Simulation summary

r2SCAN gives CoNiSe₄ (Pnma, No. 62) a density of 6.45 g/cm³, an energy above competing phases of 37 meV/atom, a cohesive energy of 3.54 eV/atom and a states at Fermi level of 0.27 per eV per atom. r2SCAN predicts that GaAu₃BaS₄ (C2/m, No. 12) has a density of 6.87 g/cm³, an energy above competing phases of 129 meV/atom and a cohesive energy of 3.76 eV/atom. r2SCAN+U predicts that BaFe2TiO6 (Cm) has a density of 5.47 g/cm³ and an energy above competing phases of 34 meV/atom. r2SCAN predicts that CsFe2P4 (Fddd) has a density of 4.58 g/cm³, an energy above competing phases of 334 meV/atom, a cohesive energy of 3.54 eV/atom and a states at Fermi level of 0.48 per eV per atom. r2SCAN gives RuGaO₄ (Pnc2, No. 30) a density of 6.40 g/cm³, an energy above competing phases of 9 meV/atom and a cohesive energy of 4.88 eV/atom. r2SCAN gives RuCoVTiAs₂ (P2₁/m, No. 11) a density of 8.12 g/cm³, an energy above competing phases of 59 meV/atom, a cohesive energy of 4.96 eV/atom and a states at Fermi level of 0.52 per eV per atom. r2SCAN predicts that Hf₃Al₂N₅ (P6₃/mmc, No. 194) has a density of 9.36 g/cm³, an energy above competing phases of 382 meV/atom, a cohesive energy of 6.44 eV/atom and a states at Fermi level of 0.19 per eV per atom. r2SCAN gives RhCa₂Si (P2₁/c, No. 14) a density of 3.68 g/cm³, an energy above competing phases of 164 meV/atom, a cohesive energy of 4.11 eV/atom and a states at Fermi level of 0.55 per eV per atom. r2SCAN gives Al₈Fe₂Mn₂Y (Fmmm, No. 69) a density of 4.46 g/cm³, an energy above competing phases of 2 meV/atom, a cohesive energy of 4.11 eV/atom and a states at Fermi level of 0.29 per eV per atom. r2SCAN predicts that RhMn₂Ge (I-4m2, No. 119) has a density of 8.49 g/cm³, an energy above competing phases of 22 meV/atom, a cohesive energy of 4.34 eV/atom and a states at Fermi level of 0.41 per eV per atom. r2SCAN+rVV10 predicts that RuSn₂Se₆ (C2/m, No. 12) (non-spin-polarized) has a density of 6.23 g/cm³, a cohesive energy of 3.66 eV/atom and a states at Fermi level of 0.638 per eV per atom. r2SCAN+U+rVV10 gives TiIrF5 (C2/m) a density of 5.69 g/cm³ and an energy above competing phases of 94 meV/atom. r2SCAN+rVV10 predicts that BeGa2Te2 (P-4m2) has a density of 4.99 g/cm³, an energy above competing phases of 113 meV/atom and a cohesive energy of 3.23 eV/atom. r2SCAN predicts that GaPd₅Co₂S₂ (I4/mmm, No. 139) has a density of 9.21 g/cm³, an energy above competing phases of 118 meV/atom, a cohesive energy of 4.17 eV/atom and a states at Fermi level of 0.37 per eV per atom. rev-vdW-DF2 gives SbB2O3F3 (P-1) a density of 3.67 g/cm³ and an energy above competing phases of 23 meV/atom. r2SCAN+rVV10 gives SnMg₃P₂Se₂ (P1, No. 1) a density of 3.36 g/cm³, an energy above competing phases of 25 meV/atom and a cohesive energy of 3.59 eV/atom. r2SCAN gives Ba3Sn3Bi4 (Pm) a density of 6.92 g/cm³, an energy above competing phases of 23 meV/atom, a cohesive energy of 3.17 eV/atom and a states at Fermi level of 0.32 per eV per atom. r2SCAN gives MnNiO₃ (P-1, No. 2) a density of 5.62 g/cm³, an energy above competing phases of 77 meV/atom and a cohesive energy of 4.95 eV/atom. r2SCAN+rVV10 gives Au₅Fe₂As₃ (P1, No. 1) a density of 12.98 g/cm³, an energy above competing phases of 135 meV/atom, a cohesive energy of 3.75 eV/atom and a states at Fermi level of 0.35 per eV per atom. r2SCAN predicts that Co2RuO4 (Imm2) has a density of 6.68 g/cm³, an energy above competing phases of 74 meV/atom and a cohesive energy of 5.05 eV/atom. r2SCAN+U predicts that Be4MnO5 (Pmn21) has a density of 3.65 g/cm³ and an energy above competing phases of 78 meV/atom. r2SCAN predicts that AlGaAsP (R3m, No. 160) has a density of 3.90 g/cm³, an energy above competing phases of 32 meV/atom and a cohesive energy of 3.74 eV/atom. r2SCAN predicts that Hf₂Se₃ (Cc, No. 9) has a density of 8.73 g/cm³, an energy above competing phases of 18 meV/atom, a cohesive energy of 5.51 eV/atom and a states at Fermi level of 0.44 per eV per atom. r2SCAN+U gives NiF₂ (Pbcn, No. 60) a density of 4.89 g/cm³. When NiF2 (tetragonal, P42/mnm) is measured, the density is 4.7 g/cm³.